1. bare α-Al2O3(0001), surface O atom (bonded to 3 Al, and to S of the adsorbate; 0.1 Å below the adsorbate-free surface's top heavy atom) beside reacted SF4 (split into F3S (on O) and F (on Al)), coverage 0.73 per nm²: r2SCAN+rVV10 (remark: other products may be lower) min. O-Al bond distance 1.79 Å, maximum O–Al bond length 1.98 Å, O–S bond length to the adsorbate 2.10 Å